Computed values

Compound, Space group, Theory, Result
Ca2MgPd3Ga4, No. 115, r²SCAN, average QTAIM atomic volume of Ca 14.2 Å3; average QTAIM atomic volume of Mg 6.8 Å3; average QTAIM atomic volume of Pd 25.4 Å3; average QTAIM atomic volume of Ga 20.5 Å3
K3AgAu2Cl9, P-3m1, r²SCAN+rVV10, average QTAIM atomic volume of K 23.2 Å3; average QTAIM atomic volume of Ag 15.9 Å3; average QTAIM atomic volume of Au 17.4 Å3; average QTAIM atomic volume of Cl 29.2 Å3
Fe2Co3Ge, No. 164, r²SCAN, elastic stiffness C11 376 GPa; elastic stiffness C12 135 GPa; elastic stiffness C13 112 GPa; elastic stiffness C33 384 GPa; elastic stiffness C44 94.9 GPa; elastic stiffness C14 -32.7 GPa
Sr3Au2Ge2, No. 12, r²SCAN, elastic stiffness C44 26.3 GPa; elastic stiffness C55 26.9 GPa; elastic stiffness C66 21.8 GPa; elastic stiffness C15 3.5 GPa; elastic stiffness C25 8.0 GPa; elastic stiffness C35 11.3 GPa
Y2Sc6Zr, P6/mmm, r²SCAN, N(EF) 1.28 per eV per atom
C7H10NO5P, No. 2, r²SCAN + SOC, SOC-induced valence-band spin splitting 0.00 meV; spin-splitting parameter α of the valence band 0.00 eV Å; conduction-band spin splitting 0.00 meV; spin-splitting coefficient α for conduction electrons 0.00 eV Å
VRhPt, No. 63, r²SCAN, reflectance at a wavelength of 450 nm 65 %; reflectance at a wavelength of 550 nm 66 %; reflectance at a wavelength of 633 nm 65 %; reflectance at a wavelength of 650 nm 64 %
Ti3Nb3GeSi2, No. 189, r²SCAN, L* (CIELAB colour) 81; color coordinate a* -3; color parameter b* 16; CIELAB chroma C* 17
Ca4Al2Sn5, No. 10, r²SCAN, "ħω_p (intraband, unscreened) 3.25 eV; minimum unscreened plasma energy over polarizations 2.88 eV; lowest plasmon excitation energy 12.32 eV; quasi-static Q_LSPR (−ε1/ε2) at 633 nm 0.02; opaque-surface solar absorptance α_sol 47 %; visible transmittance T_vis at a film thickness of 10 nm 24 %"
TiCoBeGa, No. 216, r²SCAN + SOC, SOC-induced valence-band spin splitting 0.00 meV; spin-splitting parameter α of the valence band 0.06 eV Å; conduction-band spin splitting 0.00 meV
Zr2AuZn6, No. 164, r²SCAN, electronic density of states N(EF) with SO coupling 0.53 per eV per atom
NaBi3O4At2, No. 38, r²SCAN shifted to the HSE06 gap + SOC, long-wavelength limit of the optical refractive index n∞ 2.79; electronic contribution to the dielectric constant 7.79; optical constant n at 589 nm 2.95; static electronic birefringence 0.328; birefringence at a wavelength of 589 nm 0.137; direct absorption onset at α = 1 μm⁻¹ 1.08 eV
(NH4)2CO3·H2O, No. 62, r²SCAN+rVV10, ΔHf -0.85 eV/atom
CaAu2Ge, No. 63, r²SCAN, dNN(Au–Ge) 2.59 Å; dNN(Ca–Ge) 3.00 Å
CsAu2PSe4, No. 23, HSE, calculated direct band gap 2.04 eV; calculated Eg^SOC 1.94 eV; calculated SOC-corrected minimum direct gap 1.97 eV
SrPd2Au4, No. 139, r²SCAN, maximum ρλ over the transport axes 31.5 ×10⁻¹⁶ Ω m²